DFT results

[r²SCAN] Sc6Pd5Au in Cmmm: average Bader volume of Sc = 10.9 Å^3, average Bader volume of Pd = 24.9 Å^3, average Bader volume of Au = 27.4 Å^3
[r2SCAN+rVV10] TlLiCsSb in R3m: electron band mass = 0.34 m_e